Q: What does HSE06 ΔSCF on r²SCAN+rVV10 geometries give for a surface O atom (bonded to Si, and to Si of the adsorbate; 0.1 Å above the adsorbate-free surface's top heavy atom) beside the adsorbed product of the step O-SiH2I* + H2O → O-SiH2(OH)* + HI (earlier: SiH2I2 binds at O-H and loses I as HI) on α-cristobalite SiO₂(101) surface with 4.9 single silanol groups per nm² (coverage = 0.61/nm2) (remark: its lab check passed, but had no case like this; the product may have lower forms)?
A: The core-level O 1s binding energy (from the vacuum level of the adsorbate-free surface, calibrated to one measured line) is 537.93 eV and the core-level O 1s binding-energy shift (relative to the substrate's own line) is -0.02 eV.